At the r2SCAN+rVV10 level, 4L-MoSe2 with stacking order AbA-BaB-AcA-CaC (stacking listed bottom to top, anions in uppercase) (remark: not checked against measurements) shows a share of the conduction band minimum on layer 1 from the bottom of 21 %, a share of the conduction band minimum on layer 2 from the bottom of 42 %, a share of the conduction band minimum on layer 3 from the bottom of 27 % and a share of the conduction band minimum on layer 4 from the bottom of 10 %.
According to HSE06 on r2SCAN+rVV10 geometries, 4-layer WSe2 with AbA CaC AbA BaB stacking (stacking listed bottom to top, anions in uppercase) (remark: not checked against measurements) has a share of the conduction band minimum on layer 1 from the bottom of 13 %, a share of the conduction band minimum on layer 2 from the bottom of 38 %, a share of the conduction band minimum on layer 3 from the bottom of 34 % and a share of the conduction band minimum on layer 4 from the bottom of 15 %.
According to HSE06 on r2SCAN+rVV10 geometries, a 4-layer stack of InSe in AbbA BccB CaaC AbbA stacking (stacking listed bottom to top, anions in uppercase) (remark: not checked against measurements) has a share of the conduction band minimum on layer 1 from the bottom of 18 %, a share of the conduction band minimum on layer 2 from the bottom of 30 %, a share of the conduction band minimum on layer 3 from the bottom of 32 % and a share of the conduction band minimum on layer 4 from the bottom of 20 %.
According to r2SCAN+rVV10, a 4-layer stack of BN in Ab Bc Ca Ab stacking (sites lettered from the bottom, anions in capitals) (remark: not checked against measurements) has a share of the conduction band minimum on layer 1 from the bottom of 5 %, a share of the conduction band minimum on layer 2 from the bottom of 22 %, a share of the conduction band minimum on layer 3 from the bottom of 42 % and a share of the conduction band minimum on layer 4 from the bottom of 31 %.